{"compound": "Al8C2S5O3", "space_group": "P1, triclinic", "method": "hybrid DFT (HSE06)", "remark": "doubtful: the cell and its end members may not have kept one structure", "energy of mixing ΔE_mix (reference states: Al4CO4 and Al4CS4, both in space group Cmc21) [meV atom⁻¹]": 80.88}
{"compound": "Al8C2S7O", "space_group": "Cm", "method": "DFT (r2SCAN)", "remark": "doubtful: the cell and its end members may not have kept one structure", "energy of mixing ΔE_mix (reference states: Al4CO4 and Al4CS4, both in space group Cmc21) [meV atom⁻¹]": 79.95}